First-principles data

We ran r²SCAN+D3(BJ) on HfZrCl8 (P2) and found that its energy of mixing ΔE_mix (reference states: HfCl4 and ZrCl4, both in space group P2/c) is -0.112 meV atom⁻¹.